crystal & theory & calculated bandgap [eV] & experimental value \\
\hline
NiAs-type BaO & HSE & 3.82 & BaO (Fm-3m): band gap = 3.9 eV \\